DFT results

r²SCAN predicts that (NH4)3Ga2(PO4)3 (C2/c) has a hull distance of 0.0 meV atom⁻¹, a cohesion energy of 4.35 eV per atom and a volumetric mass density of 2.74 g/cm³. Experimentally, (NH4)3Ga2(PO4)3 (monoclinic) has a density of 2.73 g/cm³ (calculated from X-ray cell).